crystal, symmetry, system, theory, remark, result, experimental value
MgZn₃Sn₂O₈, C2/m, "neutral V_{Zn} center (6-fold site), 28-atom supercell, referenced to the pure elements", HSE06, doubtful: it includes the strain energy of another functional's geometry, formation energy E_f 7.3 eV, -
Y₂IrPd₃Ga₄, P4̄m2, -, HISS, -, N(E) within ~0.4 eV of EF 0.402 states/eV per atom, -
Au₆Cu₇, R3̄m, "(101̄1) surface, film thickness 8.4 Å", HSE06, -, N(E) within ~0.2 eV of EF 0.249 states/eV per atom, -
ordered SrMg₀.₅Zn₀.₅, -, "slab model of the (110) surface, thickness ≈ 8 Å", HSE06, -, work function φ 2.9 eV, -
W₂RuSe₄, P1̄, "(010) surface, film thickness 13.2 Å", HSE06, -, specific surface energy 0.3 J/m^2, -
MoSn₅, I4/mcm, -, HISS, -, N(E) within ~0.4 eV of EF 0.166 states/eV per atom, -
NiC₄N₂H₈O₄, C2/m, -, r2SCAN, -, net magnetization 0.1 Bohr magnetons per atom, -
Mn₂Ga₂Se₅, P3̄m1, "ultrathin sheet, 1-layer-thick film", HSE06, not the ground state; doubtful, E_vac − E_CBM 3.9 eV, -
TiCo₄Al₃, I4/mmm, "neutral V_{Ti} center, simulation box of 32 atoms", r2SCAN, -, N(E) within ~0.4 eV of EF 0.364 states/eV per atom; spin polarization near the Fermi level 28.86 %; total magnetic moment per cell 1.78 μB; largest local magnetic moment (spin contribution) 0.532 μB, -
NbMnCoGa, F4̄3m, "(110) surface, film thickness 4.2 Å", MACE-MPA-0 (machine-learned potential), -, specific surface energy 1.8 J/m^2, -
Ru₂CoCu, P6̄m2, "(112̄0) surface, film thickness 6.5 Å", HSE06, -, N(E) within ~0.2 eV of EF 0.440 states/eV per atom; spin polarization near the Fermi level -20.40 %; largest local magnetic moment (spin contribution) 2.276 μB, -
RaSrBr₄, R3̄m, "Bi_{Sr} center, substitution level 1/4", PBE0, -, computed widest gap in the density of states around EF 2.437 eV; total magnetic moment per cell 1 μB; largest local magnetic moment (spin contribution) 0.479 μB, -
FeSbTe, P2₁/c, -, PBEsol, -, lattice parameter a 6.435 Å; unit cell dimension b 6.283 Å; c-axis length 6.465 Å; ρ 8.553 g/cm^3; mean nearest-neighbour (NN) spacing 2.499 Å; lattice angle β of the conventional cell 114.9 degrees, "density = 7.97 g/cm³ (arsenopyrite type, 298 K, X-ray density)"
Ba₂ScPd₄Sb₃, P4̄m2, -, PET-OMAD-S (machine-learned potential), -, Hill-averaged shear modulus GH 24.06 GPa; Young's modulus E in the Hill approximation 65.30 GPa; elastic stiffness c11 116.6 GPa; elastic stiffness c12 42.11 GPa; elastic stiffness c13 65.58 GPa; elastic stiffness c33 107.7 GPa, -
ZrRuPdGa, I4̄m2, "(100) surface, film thickness 6.3 Å", HSE06, -, N(E) within ~0.2 eV of EF 0.599 states/eV per atom, -
Hf₂Pt₉Ga, P4/mmm, "neutral Ga_{Pt} center (site 3 of 4), simulation box of 24 atoms", r2SCAN, -, "avg. 1NN radial relaxation around the defect (+ outward, − inward) -0.027 Å; maximum host-atom displacement 0.058 Å", -